## slab of Pca2_1 Hf0.5Zr0.5O2(001) in contact on both sides with the (001) surface of short-circuited iridium electrodes, t_FE = 8 cation layers, ordered alloy, Ir (FCC) strained to match the FE, single domain, abrupt metal/FE interfaces, P = 0 for cubic fluorite
PBEsol on r2SCAN+rVV10 geometries results
remark: the same calculation in r2SCAN+rVV10 missed its lab check; the electrode is strained by up to 7.4%; an electrode reconstructed; includes any change in the interface's bonding
change in the electron barrier on polarization switching (pointing away from the electrode minus toward it): -0.78 eV

## ferroelectric Pca2_1 Hf0.5Zr0.5O2(001) film sandwiched between Mo(110) electrodes under short-circuit conditions, 8 cation planes thick, ordered alloy, bcc Mo strained to fit the film, abrupt single-domain model, polarization counted from cubic fluorite, with Ru in place of the metal of the electrode's first plane at its top interface, at the top electrode
PBEsol on r2SCAN+rVV10 geometries results
remark: the same calculation in r2SCAN+rVV10 missed its lab check; an electrode reconstructed; includes any change in the interface's bonding
change in the electron barrier on polarization switching (pointing away from the electrode minus toward it): -0.70 eV

## ferroelectric Pca2_1 Hf0.5Zr0.5O2(001) film sandwiched between W(110) electrodes under short-circuit conditions, 8 cation planes thick, ordered alloy, bcc W strained to fit the film, abrupt single-domain model, polarization counted from cubic fluorite, with Mo in place of all the outermost cations and 1 O added for each outermost cation at its top interface, at the bottom electrode
PBEsol with a finer k-mesh on r2SCAN+rVV10 geometries results
remark: the same calculation in r2SCAN+rVV10 missed its lab check; sensitive to spin; includes any change in the interface's bonding
change in the electron barrier on polarization switching (pointing away from the electrode minus toward it): -0.42 eV